First-principles data

At the transition-state theory on optB88-vdW//r2SCAN+rVV10 level, the reaction [CHO2]* + Mo(CO)6 → [CHO2]Mo(CO)5* + CO at a full inhibitor layer of HCOOH (bound by HCOOH → CHO2* + ½ H2; 5.6 per nm²) on clean TiN(100) (1.78 nm² cell, gas at 10 Pa) (remark: not checked against measurements; from a constrained structure, not a true saddle; its electronic state is in doubt; with estimated vibrations) shows an Arrhenius activation energy of the reaction from the adsorbed state at 250 °C of 1.72 eV and a base-10 logarithm of the unimolecular rate constant from the adsorbed state in s⁻¹ at 250 °C of -6.0. According to transition-state theory on r2SCAN+rVV10, the reaction CoCp2 → C10H9Co* + H* (by C-H scission; CoCp2 = bis(cyclopentadienyl)cobalt) at a full inhibitor layer of bis(dimethylamino)dimethylsilane (bound by SiMe2(NMe2)2 → SiC6H17N2* + ½ H2; 1.9 per nm²), less one molecule per cell, on Ru(0001) (clean surface) (1.57 nm² cell, gas at 10 Pa) (remark: not checked against measurements; with estimated vibrations) has an Arrhenius activation energy of the reaction from the adsorbed state at 250 °C of 0.30 eV, a base-10 logarithm of the Arrhenius A factor for reaction from the adsorbed precursor state in s⁻¹ at 250 °C of 13.1, a base-10 logarithm of the unimolecular rate constant from the adsorbed state in s⁻¹ at 250 °C of 10.2, a log k$_b$ (base 10, backward reaction, s⁻¹) at 250 °C of 5.6 and a log10 of the reactive sticking coefficient at 250 °C of 0.0.